Simulation summary

crystal, case, functional, remark, C_Q(⁶⁷Zn) [MHz]
amorphous indium-zinc oxide (1:5 In:Zn), "Zn atom (bonded to 4 O; 3.10 Å from the defect) at interstitial H (charge -1; as a hydroxyl; nearest metals Zn at 2.4 Å, Zn at 2.5 Å, Zn at 2.7 Å, Zn at 2.8 Å and Zn at 2.8 Å)", HSE06 on r2SCAN geometries, "such values missed their lab check; a learned potential made the glass; it may ionize in a larger cell; metals trap two of the electrons, and in HSE06 such forms are almost never as stable as charge +1", 20.4